Zr2TaNbN4 in P-6m2 by r2SCAN meta-GGA => density of states within about 0.2 eV of the Fermi energy 0.388 states/eV per atom